Calculated properties

According to DFT (r2SCAN), V5Ge (P42/mmc) has a density of 6.81 g/cm3, a formation energy ΔE_cp relative to the most competing phases of -10 meV atom⁻¹, a cohesion energy of 4.81 eV/atom and a DOS at E_F of 1.10 per eV per atom.

According to hybrid DFT (HSE06), SmAlGe2O7 (No. 14) has a density of 5.48 g/cm3 and a formation energy ΔE_cp relative to the most competing phases of -5 meV atom⁻¹.

According to DFT (r2SCAN), EuIrGa3 (Pm-3m) has a density of 10.17 g/cm3, a formation energy ΔE_cp relative to the most competing phases of 49 meV atom⁻¹, a cohesion energy of 4.19 eV/atom and a DOS at E_F of 0.48 per eV per atom.

At the DFT (r2SCAN) level, Y24Al7TcO48 (No. 1) shows a density of 5.05 g/cm3, a formation energy ΔE_cp relative to the most competing phases of 49 meV atom⁻¹ and a cohesion energy of 6.98 eV/atom.

At the DFT (r2SCAN) level, Y7TaPd40Sn8 (I4/mmm) shows a density of 10.00 g/cm3, a formation energy ΔE_cp relative to the most competing phases of 20 meV atom⁻¹, a cohesion energy of 4.74 eV/atom and a DOS at E_F of 0.19 per eV per atom.

According to DFT (r2SCAN), Al7Ti8NbN16 (P-1) has a density of 5.07 g/cm3, a formation energy ΔE_cp relative to the most competing phases of 210 meV atom⁻¹, a cohesion energy of 6.11 eV/atom and a DOS at E_F of 0.32 per eV per atom.

At the DFT (r2SCAN) level, MnCoAl (No. 107) shows a density of 6.06 g/cm3, a formation energy ΔE_cp relative to the most competing phases of 29 meV atom⁻¹, a cohesion energy of 4.21 eV/atom and a DOS at E_F of 0.18 per eV per atom.

According to DFT (r2SCAN), Mg2Zr5O12 (No. 2) has a density of 5.20 g/cm3, a formation energy ΔE_cp relative to the most competing phases of 44 meV atom⁻¹ and a cohesion energy of 7.01 eV/atom.

According to r²SCAN+rVV10, LuCo3NiB (P6/mmm) has a density of 9.93 g/cm3, a formation energy ΔE_cp relative to the most competing phases of 89 meV atom⁻¹, a cohesion energy of 5.39 eV/atom and a DOS at E_F of 0.72 per eV per atom.

According to r²SCAN+rVV10, PtC6N4H12Cl2 (No. 2) has a density of 2.54 g/cm3, a formation energy ΔE_cp relative to the most competing phases of 294 meV atom⁻¹ and a cohesion energy of 4.22 eV/atom.

According to r²SCAN+rVV10, TeSe2O6 (No. 14) has a density of 4.45 g/cm3, a formation energy ΔE_cp relative to the most competing phases of 79 meV atom⁻¹ and a cohesion energy of 3.58 eV/atom.

According to DFT (r2SCAN), Ni5Ge3 (C2/c) has a density of 8.77 g/cm3, a formation energy ΔE_cp relative to the most competing phases of -3 meV atom⁻¹, a cohesion energy of 4.63 eV/atom and a DOS at E_F of 0.56 per eV per atom.

According to DFT (r2SCAN), Mn3Co4Sn (No. 139) has a density of 8.75 g/cm3, a formation energy ΔE_cp relative to the most competing phases of 49 meV atom⁻¹, a cohesion energy of 4.09 eV/atom and a DOS at E_F of 0.72 per eV per atom.

According to r²SCAN+rVV10, Rb2CdSiTe4 (I-42m) has a density of 4.94 g/cm3, a formation energy ΔE_cp relative to the most competing phases of -24 meV atom⁻¹ and a cohesion energy of 2.98 eV/atom.

According to r²SCAN+rVV10, K5AuP2 (No. 194) has a density of 2.99 g/cm3, a formation energy ΔE_cp relative to the most competing phases of -20 meV atom⁻¹ and a cohesion energy of 2.43 eV/atom.

According to DFT (r2SCAN), magnesium hafnate (No. 148) has a density of 7.30 g/cm3, a formation energy ΔE_cp relative to the most competing phases of 60 meV atom⁻¹ and a cohesion energy of 6.76 eV/atom.